DFT results

[r2SCAN+rVV10] Fm-3m Pd(111) on Fd-3m Lu2Sn2O7(110) (remark: this method failed a lab check: work of separation): work of separation = 1.17 J/m²
[r2SCAN+rVV10] P2_1/c Pb2O3(10-1) on R-3m CuAlO2(01-12): work of separation = 1.23 J/m², shortest distance across = 1.88 Å, interface dipole = -0.15 eV
[r2SCAN] Ta3Sn on 4H-SiC(000-1): interface energy = 1.51 J/m²
[r2SCAN] IrTa/a-ZrO2 stack (remark: a learned potential made the glass; this method failed a lab check: effective work function on HfO₂): effective work function = 4.104 eV